Computed values

bare θ-TaN(0001), ending in Ta, surface Ta atom (bonded to 3 N, and to F of the adsorbate; 0.1 Å above the adsorbate-free surface's top heavy atom; one of 5 alike) beside reacted MoF6 (split into F4Mo (on Ta) and 2 × F (on Ta)), surface concentration Γ = 1.12 nm⁻²
functional: RPBE ΔSCF on r²SCAN+rVV10 geometries
remark: its lab check passed, but had no case like this; the surface is metastable, as it has a lower form; other products may be lower
XPS chemical shift of Ta 4f7/2 from the substrate component: -0.35 eV